[GGA-PBEsol] V2Mn3CoGe2 (space group R3m): lowest zone-centre optic mode frequency (negative when imaginary) = 157.2 cm-1
[MACE-MPA-0 (machine-learned potential)] Pt₆FeIr (space group P-3m1, #164): lowest zone-centre optic mode frequency (negative when imaginary) = 40.65 cm-1
[GGA-PBEsol] MgCdHg₂Se₄ (space group R3m, #160): lowest zone-centre optic mode frequency (negative when imaginary) = 19.85 cm-1
[SevenNet-l3i5 (machine-learned potential)] Ti₆NO (space group R-3, #148): lowest zone-centre optic mode frequency (negative when imaginary) = 118.9 cm-1
[rev-vdW-DF2] ZrHfSnTe₆ (space group P3m1, #156): lowest zone-centre optic mode frequency (negative when imaginary) = 16.53 cm-1
[PET-OMat-S (machine-learned potential)] AgAlSTe (space group I212121): lowest zone-centre optic mode frequency (negative when imaginary) = 18.40 cm-1
[GGA-PBEsol] TiIr₂ (space group Fd-3m, #227): lowest zone-centre optic mode frequency (negative when imaginary) = -105.1 cm-1
[MACE-MPA-0 (machine-learned potential)] Zr₆GaN (space group R-3, #148): lowest zone-centre optic mode frequency (negative when imaginary) = 65.86 cm-1